Simulation summary

According to r2SCAN meta-GGA, Heusler-type Mn3Si (remark: doubtful: the run may have ended in a false, metastable or unconverged electronic or spin state) has a lowest optical phonon at the zone centre (negative if imaginary) of 280.1 cm⁻¹.

According to WC, YGaCO (space group R-3m) (lattice parameters set to YAlCO values) has a calculated band gap of 0.89 eV.

According to HSE06 hybrid DFT, Ge3Si (space group Pmma) (remark: without LO-TO splitting) has a top optical phonon of 409 cm-1.

At the GGA-PBEsol level, Ca2AgMg (space group Amm2) (remark: without LO-TO splitting) shows a top optical phonon of 239 cm-1.

At the GGA-PBEsol level, TiCuB (space group Cmcm) shows a bulk modulus of 197 GPa.

At the r2SCAN meta-GGA level, LiSn2I5 (space group C2) (+1% uniaxial deformation along [100]) shows an energy relative to the unstrained cell of 0.203 meV/atom and a uniaxial stress, positive in tension of 0.159 GPa.

According to PBEsol+DMFT, MnCu (space group P4/mmm) (lattice parameters set to MnPd values) has a calculated band gap of 0.00 eV.

According to HSE06 hybrid DFT, Ru3Zn (space group I4/mmm) has a density of states within about 0.2 eV of the Fermi level of 0.783 states/eV per atom, a mean Fermi velocity of 5.333 10⁵ m/s, a shear modulus (Hill average) of 102.9 GPa, a Young's modulus (Hill average) of 274.4 GPa, an elastic constant C11 of 367.1 GPa and an elastic constant C12 of 263.6 GPa.

According to PET-MAD-S 1.6+D3(BJ) (machine-learned potential), CsSrTlCl6 (space group P312) has an energy of formation of -1.92 eV/atom.

According to r2SCAN meta-GGA, WAl (space group P4/nmm) (lattice parameters set to WSi values) (remark: without LO-TO splitting) has a top optical phonon of 436 cm-1.

At the r2SCAN meta-GGA level, LiPd2Au9 (space group P-3m1) (remark: without LO-TO splitting) shows a top optical phonon of 275 cm-1.

At the r2SCAN meta-GGA level, Mg2Zn4Se3S2Te (space group P1) shows a static permittivity of 8.6.

According to HSE06 hybrid DFT, Au2In2SeS3 (space group Cm) has a lowest optical phonon at the zone centre (negative if imaginary) of 48.78 cm⁻¹.

According to HSE06 hybrid DFT, TiNbSiC (space group P-6m2) has an energy of formation of -0.80 eV/atom.

According to r2SCAN meta-GGA, HfTiSi (space group Ima2) has a lowest optical phonon at the zone centre (negative if imaginary) of 121.5 cm⁻¹.

According to GGA-PBEsol, Ta3As (space group Pm-3n) has a bulk modulus of 206 GPa.